Simulation summary

Fm-3m Ag(100) on Pm-3m Na3OCl(100) | r2SCAN+rVV10 | shortest distance across: 2.30 Å | interface dipole: 1.36 eV
SnS (100) (Pnma)/Bi2O2Se (103) (I4/mmm), lattice match 2 | r2SCAN+rVV10 | work of separation: 0.522 J/m² | shortest distance across: 2.25 Å | interface dipole: 0.197 eV
Cu15Si4 (110) (I-43d)/ZrB2 (0001) (P6/mmm) | r2SCAN+rVV10 | work of separation: 3.84 J/m² | shortest distance across: 2.54 Å | contact potential: -0.251 eV
Fm-3m BaF2(110) on P63/m Ba4Ta2O9(0001) | r2SCAN+rVV10 | work of separation: 0.780 J/m² | shortest distance across: 2.53 Å | interface dipole: 0.925 eV
intermetallic Li3Tl (Fm-3m) | r2SCAN | bulk modulus: 25 GPa
magnesium zinc sulfide MgZnS2 (Pna2_1) | r2SCAN | shear modulus: 26 GPa | Young's modulus: 70 GPa
BaHCl (001) (P4/nmm)/InP (110) (F-43m) | r2SCAN+rVV10 | work of separation: 0.221 J/m² | shortest distance across: 2.84 Å | interface dipole: -0.273 eV
KLaS2 (10-14) (R-3m)/BaSnO3 (110) (Pm-3m) interface | r2SCAN+rVV10 with HSE06 band edges | valence offset (film less substrate): 1.84 eV | conduction offset (film less substrate): 2.70 eV
GdAlO3 (110) (Pnma)/CsS (010) (Immm) interface, lattice match 2 | r2SCAN+rVV10 with HSE06 band edges (remark: 4f levels left out) | valence offset (film less substrate): -3.09 eV | conduction offset (film less substrate): 1.04 eV
MgAl2C2 (10-11) (P-3m1)/Sr2Ge (001) (Pnma) | r2SCAN+rVV10 | work of separation: 0.938 J/m² | shortest distance across: 2.70 Å | interface dipole: 0.664 eV
Nb (110) (Im-3m)/Si3N4 (10-10) (P31c), lattice match 2 | r2SCAN+rVV10 with HSE06 band edges (remark: this method failed a lab check: a barrier's change between two metals on one substrate) | electron barrier: 3.79 eV | hole barrier: 2.36 eV
As (0001) (R-3m)/CaBr2 (010) (Pnnm) | r2SCAN+rVV10 | shortest distance across: 3.29 Å | interface dipole: -0.468 eV